First-principles data

[PBEsol on rescaled r²SCAN geometries] Ir in Fm-3m, Ru-O pair (Ru on Ir's site and O off-centre on a vacant Ir site), 108-site supercell (remark: not checked against measurements; may include binding to the vacancy beside O; only an order of magnitude, with no vibrational entropy): log10 of the equilibrium pairing constant (the pairs' concentration over the product of the lone atoms', all per host atom, in dilute solution at 100 °C) = 3.7, log10 of the equilibrium pairing constant (the pairs' concentration over the product of the lone atoms', all per host atom, in dilute solution at 400 °C) = 2.3
[PBEsol on rescaled r²SCAN geometries] Cu in Fm-3m, #225, interstitial O paired with Mn substituting for Cu, 108-site supercell (remark: not checked against measurements; only an order of magnitude, with no vibrational entropy): log10 of the equilibrium pairing constant (the pairs' concentration over the product of the lone atoms', all per host atom, in dilute solution at 100 °C) = 7.9, log10 of the equilibrium pairing constant (the pairs' concentration over the product of the lone atoms', all per host atom, in dilute solution at 400 °C) = 4.8
[DFT (r2SCAN)] CuAl2 in I4/mcm, #140, Mn_Cu–Mn_Cu defect pair, θ phase structure, 96-site supercell (remark: not checked against measurements; the functionals find different magnetic states; only an order of magnitude, with no vibrational entropy): log10 of the equilibrium pairing constant (the pairs' concentration over the product of the lone atoms', all per host atom, in dilute solution at 100 °C) = 3.3, log10 of the equilibrium pairing constant (the pairs' concentration over the product of the lone atoms', all per host atom, in dilute solution at 400 °C) = 2.1